Simulation summary

- bare (-111) surface of monoclinic HfO2, surface Hf atom (bonded to 6 O, and to N of the adsorbate; 0.8 Å below the adsorbate-free surface's top heavy atom; one of 2 alike) beside intact adsorbed Hf(NMe2)4, coverage 0.76 × 10¹⁴ cm⁻²: r2SCAN on r2SCAN+rVV10 geometries ground-state Bader charge of Hf 2.62 e, Hf Bader charge (core-hole state, incl. hole charge) 2.74 e, spread of initial-state Hf 4f7/2 binding-energy shifts over like sites (maximum minus minimum) 0.15 eV